DFT results

With MS2, we obtain for TiGeSi(100) surface in #43 (7.3-Å-thick slab) an average DOS within approximately ±0.2 eV of the Fermi level of 0.719 states/eV per atom.
With PBE+D3(BJ), we obtain for the (100) surface of Ag3Sb in Pmmn (4.8 Å film) an average DOS within approximately ±0.2 eV of the Fermi level of 0.202 states/eV per atom.
Calculations on the (010) surface of TiNbSiGe in Cm (9.1 Å film) with WC yield an average DOS within approximately ±0.2 eV of the Fermi level of 0.538 states/eV per atom.
Calculations on Co2HfSi(110) surface in #123 (3.9-Å-thick slab) with DFT-PBEsol yield an average DOS within approximately ±0.2 eV of the Fermi level of 1.275 states/eV per atom.